DFT results

## amorphous HfO2 with 6.7 OH/nm², (2,4-dimethylpentadienyl)(ethylcyclopentadienyl)ruthenium adsorbed, 1.19 nm² cell, gas at 10 Pa
transition-state theory on optB88-vdW//r²SCAN+rVV10 results
remark: not checked against measurements; one patch of a glass that a learned potential made
log₁₀ of the equilibrium fractional surface coverage of the undissociated molecule at 250 °C, reactions excluded: -0.8

## alpha-quartz SiO2 (P3221, No. 154), F interstitial defect (F_{i}), charge +1
r2SCAN results
remark: such values missed their lab check; metastable, as the same atoms form a lower defect; a lower, rearranged state exists
O 1s binding energy shift relative to defect-free bulk in the initial-state approximation (single atom 1.5 Å from the defect centre): 5.61 eV
O 1s binding energy shift relative to defect-free bulk in the initial-state approximation (single atom 2.4 Å from the defect centre): 0.92 eV
initial-state O 1s ΔBE referenced to the defect-free host (1 atom, distance to defect center 2.6 Å, algebraic minimum over 2 nonequivalent sites at that distance): 0.66 eV
initial-state chemical shift of the oxygen 1s binding energy, referenced to the perfect lattice, for the atom with the higher value of 2 distinct kinds lying 2.6 Å from the centre of the defect: 1.39 eV
mean initial-state O 1s binding energy shift of 2 atoms at 2.8 Å from the defect centre, relative to the pristine crystal: 0.72 eV
mean initial-state O 1s binding energy shift of 2 atoms at 2.9 Å from the defect centre, relative to the pristine crystal: 1.42 eV